DFT results

rVV10 gives Al replacing Se (site 2 of 2) in γ-InSe (R3m) (1 out of 14) (remark: doubtful) a substitutional energy of 2.57 eV.
r2SCAN gives S replacing O (site 3 of 3) in brownmillerite-type Al2Ca2O5 (1 out of 20) a substitutional energy of 3.64 eV.
r²SCAN+rVV10 gives Zn replacing In (4-fold site) in tetragonal InTe (1 out of 16) (remark: doubtful: it includes the strain energy of another functional's geometry) a substitutional energy of 0.23 eV.
PET-OMat-S (machine-learned potential) gives Li replacing Cu in CuPt3Ca2 (R-3m) (1 out of 4) a substitutional energy of -0.23 eV.
LDA gives Sn replacing Ga (site 4 of 4) in ordered GaAs0.5Sb0.5 (P1) (1 out of 16) (remark: doubtful: it includes the strain energy of another functional's geometry) a substitutional energy of 1.02 eV.
PET-OMAD-S (machine-learned potential) predicts that Y replacing La in Al3Ag2La (P6/mmm) (1 out of 9) has a substitutional energy of 0.03 eV.
PET-OMat-S (machine-learned potential) gives S substituting for N (next to 3 Sc and 3 Ti) in Sc2Ti2N3 (P-1) (1 in 15) a substitutional energy of 1.87 eV.
rMS-RPBEl predicts that Bi replacing Si (site 3 of 3) in Mg9Si5 (P6_3/m) (1 out of 10) has a substitutional energy of 0.07 eV.
r2SCAN gives La replacing Mo in rocksaline MoMgN2 (1 out of 8) a substitutional energy of 6.01 eV.
HSE06 gives Li replacing Al in AlPt3 (I4/mcm) (1 out of 8) (remark: doubtful: the cell's symmetry or starting geometry may have kept it from a lower structure) a substitutional energy of 1.95 eV.
r2SCAN predicts that Nb replacing Pt in Cu3Au-type Cu3Pt (1 out of 8) has a substitutional energy of 1.53 eV.
r2SCAN predicts that P substituting for Te (site 3 of 3) in a sheet of Sb4STe5 (1 in 10) (remark: doubtful) has a substitutional energy of 1.11 eV.